Calculated properties

disilicon dinitride oxide, PKA on the N sublattice, sinoite-type, a > b > c, coordinated by 3 Si, 200-atom cell, T = 0 K, initial velocity along [0.34 0.45 -1], 51° from a bond vector toward a neighbor, aimed to miss the Si atom 1.1 Å ahead by 1.3 Å, one run at a recoil energy of 17.2 eV by r2SCAN molecular dynamics → PKA displacement magnitude Δr(t = 2.92 fs) 0.44 angstrom, PKA displacement magnitude Δr(t = 3.66 fs) 0.54 angstrom, PKA displacement magnitude Δr(t = 5.16 fs) 0.75 angstrom, PKA displacement magnitude Δr(t = 7.58 fs) 1.04 angstrom, PKA displacement magnitude Δr(t = 12.23 fs) 1.50 angstrom, PKA displacement magnitude Δr(t = 18.07 fs) 1.90 angstrom
GaP (F-43m), Si on P's site at the coherent twin boundary on (111), a rotation twin, charge -1 by PBEsol on rescaled r2SCAN geometries (VASP) (remark: not checked against measurements; uncertain by about 0.005 eV from the potential step across the fault) → dopant segregation energy at the site closest to the fault plane, taken from the side of the polar fault with the lower dopant energy, negative values meaning segregation is favored 0.008 eV, minimum segregation energy over sites near the planar fault, for the side of the polar fault on which the defect has the lower energy, negative if bound to the fault -0.002 eV
In(NCO)⁺ + NCO⁻ channel in the electron-impact ion-pair dissociation of gas-phase In(NCO)2 by B2GP-PLYP-D3(BJ)//ωB97X-D3(BJ) (remark: not checked against measurements) → thermochemical onset at 0 K 7.57 eV
polar orthorhombic (Pca21) HfO2 with uncompensated vacancies on 1.56% of the O sites, (111) film at 0% biaxial strain, Hf32O63 cell, single domain, axis 1 the long one and 3 along the polarization as counted from fluorite by r2SCAN+rVV10 → e33 (clamped-ion) 0.63 C/m2, internal-strain part of the piezoelectric stress constant e33 -2.14 C/m2, frozen-ion elastic constant C33 447 GPa
aqueous conversion of [Al(C4H4O6)(H2O)4]⁺ (octahedral, singlet, ligand bound by 1 alcohol O and 1 carboxyl O, protonated at alcohol O and carboxyl O) to [Al(C4H4O6)(H2O)3]⁺ (octahedral, singlet, ligand bound by 1 alcohol OH and 2 carboxyl O, protonated at alcohol O and coordinated alcohol O), balanced by liquid water; ligand, in any protonation state: L-tartrate by ωB97M-V/SMD//B3LYP-D4 with no outer waters (remark: not checked against measurements) → change in standard Gibbs free energy at 25 °C 3.9 kJ/mol
non-crystalline In-Zn oxide of metal composition In:Zn = 1:1, O atom (bonded to 4 Zn at 1.91 to 1.95 Å), non-defective cell, melt-quench realization 3 by LAK on r2SCAN geometries (remark: such values missed their lab check; a learned potential made the glass) → ¹⁷O QCC (C_Q) 2.50 MHz
cubic rocksalt (B1) AlN with magnesium and titanium substituting 25% and 25% of the cations, respectively, zero external stress, random alloy modelled by one Al24Mg12Ti12N48 SQS by r2SCAN+rVV10 → effective coordination number around N 5.8, mean bond distance of N to its bonded neighbours 2.070 angstrom
methylated a-SiO2 slab modeling SiOCH, bearing 2.8 Si-CH3 groups and 1.4 OH groups per nm², methylsilane adsorbed, lateral cell area 1.45 nm², under 10 Pa of gas by transition-state theory on rev-vdW-DF2//r2SCAN+rVV10 (remark: not checked against measurements; one patch of a glass that a learned potential made; the slab may have a lower form) → log10 of the equilibrium fractional coverage by the intact molecule at 250 °C, ignoring reactions -7.5
HF2⁻-mediated W–O bond breaking with NH4⁺ participation in the WO3 model compound WO2(OH)-OWO2OH in water, route starting with metal binding of the new group, in 1 M pre-associated etchant with 3 extra explicit solvent waters by ωB97M-V/SMD//B3LYP-D4 (remark: this method missed its lab check; the change with temperature is unreliable; the metal has fewer neighbors than in many solids, so may react far more easily than its film; the metal may hold too few waters; ωB97M-V's barriers on metals are below measured ones; forms with a further bridge, which can be much lower, were left out) → effective activation Gibbs energy at 80 °C (maximum rise above the lowest preceding minimum, reactants included) 49.5 kJ/mol, log10 of the per-bond transition state theory rate in s⁻¹ at 80 °C with 1 M preformed etchant complex 5.5
polar Pca2₁ phase of HfO2 with 6.25 cat.% Al and compensating vacancies on 1.56% of O sites, zero external stress, random alloy modelled by one Hf30Al2O63 SQS by r2SCAN+rVV10 → average Z*_Born(Al) 3.35 e, average Z*_Born(Hf) 5.15 e, average Z*_Born(O) -2.56 e
aqueous-phase ligand exchange [Pd(H2O)4]²⁺ + C3H3N2⁻ → [Pd(C3H4N2)(OH)(H2O)2]⁺ + H2O, ligand, in any protonation state: pyrazole by LC-ωPBE-D3(BJ)/SMD//B3LYP-D4 with no outer waters (remark: the same calculation in ωB97M-V/SMD missed its lab check; the method's mean absolute error on like measurements is 8.8 log units) → log10 of the complex formation constant at 25 °C 32.9
the reaction RuO(acac)* → RuO* + acac* on Ru(10-15), acac: acetylacetonate by rev-vdW-DF2 (remark: this method puts whole depositions too far uphill) → reaction energy E_rxn, non-interacting separate adsorbates -0.41 eV
Mo(PF3)3 adsorbed on Mo/N-terminated β-Mo2N(001) by rev-vdW-DF2 → nearest surface N distance from adsorbate Mo 2.07 angstrom, nearest-neighbour distance from adsorbate Mo to surface Mo 2.69 angstrom, nearest surface Mo distance from adsorbate P 3.10 angstrom, nearest surface Mo distance from adsorbate F 2.36 angstrom, d_max(Mo-P) within the adsorbate 2.33 angstrom, d_max(F-P) within the adsorbate 1.72 angstrom
gas-phase ion-pair formation e⁻ + In(OEt) → In⁺ + OEt⁻ + e⁻ by CCSD(T)//ωB97X-D3(BJ) (remark: not checked against measurements) → thermochemical onset at 0 K 7.57 eV
otherwise hydrogen-covered (0001) face of 4H-SiC with bilayer steps, reaction C2H4(g) → C2H4* (addition to dangling bonds; one C atom bonds to each site) at an atom of a step's edge and the lower terrace's nearest (bare C and bare Si), 2.62 nm² supercell by r2SCAN+rVV10 → R(C-C) in the transition-state geometry, new bond 2.93 angstrom, d(C–Si) at the TS (bond formed) 3.09 angstrom, lower bound on the TS imaginary frequency 127 cm^-1
pristine NiSi(010) in the Pnma setting with b as the smallest lattice parameter, surface Si atom (bonded to 4 Ni and Si, and to N of the adsorbate; level with the adsorbate-free surface's top heavy atom) beside intact adsorbed Co(CO)3(NO), adsorbed at an areal density of 0.89/nm² by r2SCAN ΔSCF on r2SCAN+rVV10 geometries (remark: its lab check passed, but had no case like this; the thin slab distorts; the surface is metastable, as it has a lower form; partly dissociated, with a bond stretched by over 18%; a bond of the surface opens) → Si 2p3/2 core-electron binding energy (CEBE) from E_F on a scale anchored to one measured line 99.53 eV, XPS chemical shift of Si 2p3/2 from the substrate component -0.04 eV, initial-state contribution to the Si 2p3/2 core-level shift relative to the substrate peak -0.14 eV, ΔBE_final(Si 2p3/2) vs. substrate peak 0.10 eV
molybdenum disilicide (#139), randomly distributed N interstitials, c = 3.2/100 per lattice site by LDA on PBEsol geometries → N(E_F) 0.12 states/(eV atom)
GaN(10-10) with each surface Ga terminated by one F and each surface N by one H, etch step *NH + HBr(g) → Br (on 1 Ga) + *NH-H (HBr splitting its H-Br bond), cell area 0.99 nm² by r2SCAN+rVV10 → r(N–H) (newly formed bond, product) 1.02 angstrom
ZrPd2 (#139) by r2SCAN + Boltzmann transport with electron-phonon scattering (remark: this method missed its lab check; the lattice has imaginary phonons at 295 K in one or more functionals) → phonon-limited electrical resistivity along a at 295 K 13.2 uOhm cm, phonon-limited electrical resistivity along c at 295 K 24.9 uOhm cm, phonon-limited ρ (295 K, from direction-averaged σ) 15.7 uOhm cm, electron mean free path at 295 K, ρλ/ρ_ph 8.22 nm
4-layer stack of H-MoTe2 in AbA BcB CbC BaB stacking, sites labeled bottom to top, uppercase for anions and lowercase for cations by r2SCAN+rVV10 (remark: not checked against measurements) → layer-projected weight of the conduction band minimum (CBM) on layer 1 from the bottom 20 %, layer-projected weight of the conduction band minimum (CBM) on layer 2 from the bottom 38 %, layer-projected weight of the conduction band minimum (CBM) on layer 3 from the bottom 34 %, layer-projected weight of the conduction band minimum (CBM) on layer 4 from the bottom 8 %
gaseous Fe(CO)3(OH2), name: aquatricarbonyliron by PBE0-D3(BJ)//ωB97X-D3(BJ) (remark: not checked against measurements; the double hybrid and the other functionals disagree; a ground state's spin is unsure) → adiabatic EA (anion relaxes to weakly associated fragments) 1.14 eV, VDE (anion optimizes to a loose complex of fragments) 2.51 eV
intermediate formed during Ge–Si scission of GeH(GeH3)2-SiH3 (SiGe model cluster) by HF2⁻ in water, 3 further explicit waters, etchant at 1 mol/L, direct path with no adduct; at this point: with the bond broken and a new group on the center by B3LYP-D4/C-PCM → internuclear distance of the scissile Ge–Si bond to the leaving group 3.624 angstrom, internuclear separation R(Ge–F) of the new bond 1.892 angstrom, new bond–leaving group bond angle 166 degrees
reaction Co(Me-amd)2(g) + 2 SiH3N(CH3)2(g) → CoSi2(s) + HMe-amd(g) + CH3NCNCH3(g) + 2 HN(CH3)2(g) + 1/2 C2H4(g) + 2 H2(g), HMe-amd: N,N'-dimethylacetamidine, Me-amd: N,N'-dimethylacetamidinate by optB88-vdW//rev-vdW-DF2 (remark: this method missed its lab check, putting depositions too far uphill) → electronic contribution to the reaction energy -0.37 eV, Gibbs free energy of reaction at 200 °C and 1 bar partial pressure of each gas -2.41 eV, Gibbs free energy of reaction at 300 °C and 1 bar partial pressure of each gas -2.82 eV, Gibbs free energy of reaction at 400 °C and 1 bar partial pressure of each gas -3.24 eV
hydroxylated HfO2 (monoclinic) (-111), 2.3 terminal + 2.3 bridging OH/nm^2, reaction O-SiMe2(NMe2)* + H2O → O-SiMe2(OH)* + HNMe2 (co-reactant's ligand exchange; following O-H* + SiMe2(NMe2)2 → O-SiMe2(NMe2)* + HNMe2; the grafted Si is bonded to one O of the surface), 1.31 nm² supercell by RPBE//r2SCAN+rVV10 (remark: not checked against measurements) → ΔE_ads before reaction (negative if bound) -0.61 eV, overall reaction energy, from separated reactants to separated products -0.78 eV, reaction energy at the most stable site found, from separated reactants to separated products -1.22 eV, energy of reaction from isolated reactants to adsorbed products, before any product desorbs -1.13 eV, energy required to desorb the gaseous product 0.35 eV
a-In–Ga–Zn–O with cation ratio In:Ga:Zn = 3:2:1, O atom (bonded to 2 In and 1 Ga; 2.94 Å from the defect) at an O vacancy (charge +2; the missing O was bonded to 2 In, 1 Ga and 1 Zn; nearest metals Zn at 2.5 Å, In at 2.8 Å, Ga at 2.8 Å, In at 3.3 Å and In at 3.5 Å) by HSE06 on r2SCAN geometries (remark: such values missed their lab check; a learned potential made the glass; includes a lasting rearrangement of the glass) → ¹⁷O QCC (C_Q) 6.08 MHz
reaction Pt(CH2CHCH2)2(g) + H2(g) → Pt(s) + 2 CH3CHCH2(g) by rev-vdW-DF2 (remark: this method missed its lab check, putting depositions too far uphill) → electronic contribution to the reaction energy -1.93 eV, Gibbs free energy of reaction at 200 °C and 1 bar partial pressure of each gas -2.06 eV, Gibbs free energy of reaction at 300 °C and 1 bar partial pressure of each gas -2.12 eV, Gibbs free energy of reaction at 400 °C and 1 bar partial pressure of each gas -2.18 eV
rhodium metal (#225), Y substituting for Rh at the unstable stacking fault for 1/6[11-2] slip on (111) by RPBE on r2SCAN geometries (remark: not checked against measurements) → ΔE_seg (site adjacent to the fault plane, nearest position, negative = segregation favored) -0.278 eV
Ir(111), with a quarter layer of O in fcc hollows (2×2), O atom (bonded to C, and to Ir of the surface) of intact adsorbed hexafluoroacetylacetone (enol), coverage 0.98 per nm² by PBEsol ΔSCF on r2SCAN+rVV10 geometries (remark: its lab check passed, but had no case like this; a bond of the surface opens) → O 1s core-electron binding energy (CEBE) from E_F on a scale anchored to one measured line 531.41 eV
the aqueous cleavage of the Si-O bond of Si(OH)3-OSi(OH)3 (a cluster model of SiO2) by F⁻, 6 further explicit waters, etchant at 1 mol/L, associative path by ωB97M-V/SMD//B3LYP-D4 (remark: this method missed its lab check) → effective activation Gibbs energy at 25 °C (maximum rise above the lowest preceding minimum, reactants included) 53.9 kJ/mol, log10(k_Eyring/s⁻¹) per bond at 25 °C with 1 mol/L etchant 3.3, per-bond log_10(k_TST/L mol⁻¹ s⁻¹) at 25 °C in the dilute limit 6.8
addition reaction MoOF4 + BCl3 → Mo(BCl2O)ClF4 in the gas phase by ωB97X-D3(BJ) → d(B–Cl) of the broken bond in the product 3.74 angstrom, B–Cl Mayer bond order in the product (broken bond) 0.00, Mo-Cl distance in the product (new bond) 2.26 angstrom, Mayer bond order of the new Mo-Cl bond in the product 1.17, B-O distance in the product (new bond) 1.36 angstrom, Mayer bond order of the new B-O bond in the product 1.17
amorphous In-Ga oxide (In:Ga = 2:1), O atom (neighbours In at 2.12 Å (which has 5 O), In at 2.20 Å (6 O), In at 2.31 Å (6 O), In at 2.33 Å (5 O)), defect-free, quenched sample 1 by HSE06 ΔSCF on r2SCAN geometries (remark: not checked against measurements; a learned potential made the glass) → E_B(O 1s) − ⟨E_B(O 1s, defect-free film)⟩ -0.16 eV
rock-salt LuS (Fm-3m) by r2SCAN + spin-orbit coupling (remark: not checked against measurements; the phonons aren't converged) → ρ₀λ product (constant mean free path approximation) 9.50 ×10⁻¹⁶ Ω m²